Calculated properties

With GW (G0W0 from PBE), we obtain for GaAs a calculated direct band gap of 1.218 eV. Measurements on GaAs (F-43m) find a band gap of 1.43 eV (sphalerite, at Γ).
With HSE06, we obtain for SnSiO4 in P-6m2 a calculated direct band gap of 4.432 eV.
Calculations on orthorhombic perovskite TiBaO$_{3}$ with r2SCAN0 yield a calculated direct band gap of 5.463 eV. In experiments on TiBaO3 (tetragonal, P4mm), the smallest direct gap is 3.05 eV (single crystal, 298 K, from k^2 extrapolation, optical absorption edge).
With GLLB-SC, we obtain for Zr2GeSiO8 in I-4 a calculated direct band gap of 7.065 eV.
Calculations on β-Hg$_{3}$K$_{2}$Ge$_{2}$S$_{8}$ (+3% [100] uniaxial strain) with HSE06@PBE yield a calculated direct band gap of 3.048 eV.
Calculations on AlB3N4 in Imm2 (at 4.5 GPa) with HSE06@PBE yield a calculated direct band gap of 3.933 eV.
Calculations on TiZrPb$_{2}$O$_{6}$ in #87 with revPBE yield a calculated direct band gap of 2.329 eV.
Calculations on InAlSe3 in R3c with PBE0 (remark: doubtful: the step to a band edge, which was taken from another method's bands, may not hold here) yield a calculated direct band gap of 1.565 eV.
With HSE06, we obtain for ordered Sn$_{0.5}$Si$_{0.5}$C in #156 ((0001) biaxial strain, ε = +1.2%) a calculated direct band gap of 2.603 eV.
Calculations on AlBN$_{2}$ in #156 with HSE06@PBE yield a calculated direct band gap of 6.150 eV.
Calculations on Zn$_{2}$HgCdS$_{4}$ in #8 with HSE06@PBE yield a calculated direct band gap of 1.879 eV.
With PBEsol, we obtain for ordered Ta$_{1.5}$Nb$_{0.5}$O$_{5}$ in #8 ((100) biaxial strain, ε$_{∥}$ = +1.5%, ε$_{⊥}$ = 0) a calculated direct band gap of 1.843 eV.